Calculated properties

B1WC run on Li3VTe4 (space group P-43m) finished: computed smallest direct gap = 2.142 eV
PBEsol+DMFT run on MnFePtNi5 (space group Amm2), +2% uniaxial strain along [100] finished: largest lasting moment of a d shell in the paramagnet = 3.536 μB, largest instantaneous moment of a d shell = 3.699 μB
r²SCAN+rVV10 run on HfNbSe2Te2 (space group C2/m) (remark: doubtful: it includes the strain energy of another functional's geometry) finished: energy of formation = -0.97 eV per atom
PBEsol run on Ba3SnBr2 (space group Immm) finished: energy of formation = -1.50 eV per atom
rev-vdW-DF2 run on IrBi2 (space group C2/m) finished: volume = 26.8 Å³ per atom
SCAN run on Pd10AlGaAs2 (space group I4/mmm) finished: density of states within about 0.4 eV of the Fermi level = 0.182 states/eV per atom
GW (G₀W₀@r²SCAN) run on C3H6MoN2O6 (space group P21/m), at 3 GPa finished: computed smallest direct gap = 5.359 eV
HSE06+D3(BJ) run on AsFI2 (space group Cm) finished: computed smallest direct gap = 3.229 eV, hole mass (harmonic mean over directions) = 0.498 m_e